DFT results

formula & symmetry & theory & shear modulus μ [GPa] & modulus of elasticity in tension [GPa] \\
\hline
Nb₅Si₂As & I4/mcm & r²SCAN & 121 & 303 \\
Ti2Zn3Al3 & Pmmm & r²SCAN & 86 & 208 \\
Y₃ThAs₄ & Cmmm & r²SCAN & 57 & 141 \\
NdIrGe & Pnma & r²SCAN & 43 & 115 \\
CdZnSn₂Sb₄ & I4̄ & r²SCAN+rVV10 & 23 & 60 \\
perovskite gadolinium manganite & - & r²SCAN+U & 75 & 196 \\
CaB₂C₂ & I4/mcm & r²SCAN & 103 & 248 \\
Th2NiSi3 & P-6m2 & r²SCAN & 65 & 166 \\